Calculated properties

CaMo5O8 (P2_1/c, No. 14) | DFT-r2SCAN | net magnetic moment 0.00 μB/atom
Mg2RhAl4Ge2 (I4/mmm) | DFT-r2SCAN | formation energy -0.41 eV/atom
Li2NiO2F (C2/m) | r²SCAN+U | volume 8.3 Å³/atom
Y2AuTe (Cmcm, No. 63) | r²SCAN+rVV10 | volume 26.4 Å³/atom
AgInGeSe4 (I-4, No. 82) | HSE06+D3 | volume 25.0 Å³/atom
V3H4 (Fd-3m) | Meep, on r²SCAN | wire-grid extinction ratio at 365 nm 27.1 dB | wire-grid transmittance at 365 nm 68 %
CaBeSn2As4 (I-4) | r²SCAN+rVV10 | lattice thermal conductivity along a at 300 K by the Boltzmann equation in r2SCAN 2.21 W/(m K) | lattice thermal conductivity along b at 300 K by the Boltzmann equation in r2SCAN 2.21 W/(m K) | lattice thermal conductivity along c at 300 K by the Boltzmann equation in r2SCAN 1.66 W/(m K) | free path beyond which half of the heat is carried at 300 K by the Boltzmann equation in r2SCAN 11.6 nm | mean lattice thermal conductivity with one isotope of each element at 300 K by the Boltzmann equation in r2SCAN 2.04 W/(m K) | share of the heat-carrying phonons' scattering that is by four-phonon collisions at 300 K by the Boltzmann equation in r2SCAN 11.1 %
MgZr2Ga2 (P4/mbm, No. 127) | r²SCAN with the coupling to phonons | Sommerfeld coefficient γ in r2SCAN, with any correction for spin-orbit coupling 5.11 mJ/(mol K²)